{"formula": "KBi(SeO₄)₂", "sg": "#148", "xc": "r2SCAN", "magnetic moment [μB/atom]": 0.00}